Q: What does DFT-r2SCAN give for MoMnAs2 (Pmn21)?
A: The atomic volume is 16 Å3/atom.